Calculated properties

| crystal | space group | case | theory | remark | result | experiment |
|---|---|---|---|---|---|---|
| AgTi4 | I4/mmm | +3% shear strain between [100] and [001] | PET-OMat-S (machine-learned potential) | without LO-TO splitting | highest phonon wavenumber at q = 0 (without LO–TO splitting) 251 cm-1 | - |
| orthorhombic CoTeI | Pmmn | at 1 GPa | DFT (LDA) | - | volume 24.2 A^3/atom | - |
| hexagonal NbCo$_5$ | P$\bar{6}$2m | - | DFT-PBEsol | - | theoretical energy band gap 0.00 eV | - |
| HfTaAlC | P-6m2 | on the lattice of TiTaAlC | DFT (r2SCAN) | - | density of states N(E) averaged over approximately E$_F$ ± 0.2 eV 0.294 states/eV per atom | - |
| MgO | - | -2% uniaxial strain along [001] | hybrid DFT (HSE06) | - | theoretical energy band gap 6.68 eV | unstrained MgO (Fm-3m): band gap = 7.7 eV (approximate) |
| monoclinic Cd$_2$Sn$_2$AsSb$_3$ | C2 | +1.5% uniaxial strain along [100] | B3LYP+SOC | doubtful: the k-points may have missed a band edge, or a crossing of bands | theoretical energy band gap 0.38 eV | - |
| trigonal InGa$_2$PSb$_2$ | P3m1 | on the lattice of InGa2PAs2 | DFT (r2SCAN) | - | mean NN distance 2.426 angstrom; average of the 4 shortest interatomic distances from the Sb site 2.564 angstrom | - |
| trigonal SrSc$_2$TiO$_6$ | P$\bar{3}$m1 | - | PET-OMat-S (machine-learned potential) | - | volume 13.3 A^3/atom | - |